MgCd2Sn2Se5 in No. 160 by PET-OMat-S (machine-learned potential) => ΔEf -0.60 eV atom⁻¹
Li4CdN2 in No. 166 by DFT (PBEsol) => elastic tensor component C13 27.77 GPa, elastic tensor component C33 220.1 GPa, elastic tensor component C44 34.16 GPa, isotropic Poisson ratio (VRH) 0.232, longitudinal sound velocity vl (polycrystalline) 5.864 km/s, transverse wave speed cT in a polycrystalline solid 3.466 km/s